DFT results

Ca4 F4 S1 Te1 (space group Cmmm), uniaxially strained by +2.4% along [010] / PBEsol / median photon energy of the optical transitions: 5.623 eV / energy relative to the unstrained structure: 2.925 meV/atom / uniaxial stress (+ tensile, − compressive): 2.417 GPa